compound  space group  case  theory  E_g (PBEsol) [eV]
tantalum vanadium carbide (Ta2VC2)  R-3m  compare: mixture  GGA-PBEsol  0.00